First-principles data

AuPt$_5$Mg$_2$ (space group Pbam), neutral Mg vacancy (VMg), 32-atom simulation cell | HSE06 hybrid DFT | average DOS within approximately ±0.4 eV of the Fermi level: 0.625 states/eV per atom
In$_2$MgP$_2$ (space group P6$_3$/mmc), (10-10) surface, film 13.6 angstroms in thickness | MS0 | computed electronic band gap: 0.00 eV
wolframite-type MoNiO$_4$, (001) surface, film 4.9 angstroms in thickness | DFT (PBEsol) (remark: not the ground state) | VBM depth below vacuum: 6.48 eV
Ga3Al3PAs5 (space group Pm), neutral As vacancy (site 5 of 5), 24-atom cell, from the pure elements | DFT (PBEsol) | defect formation energy: 3.20 eV
WV$_2$HfO$_{10}$ (space group P4), neutral O interstitial (O$_{\mathrm{i}}$), 28-atom supercell, referenced to the pure elements | r2SCAN meta-GGA | defect formation energy: 0.39 eV
Sr$_2$P (space group R-3m), (11-20) surface, film 6.7 angstroms in thickness | r2SCAN meta-GGA | average DOS within approximately ±0.2 eV of the Fermi level: 0.573 states/eV per atom
GeSi3C3Sn (space group P3m1), neutral Si-on-Ge antisite (site 1 of 2), 48-atom cell | GFN1-xTB (tight binding) | average DOS within approximately ±0.4 eV of the Fermi level: 0.121 states/eV per atom
Sr$_2$RbCsCl$_6$ (space group Cmmm) | HSE06 hybrid DFT | E$_f$: -2.42 eV per atom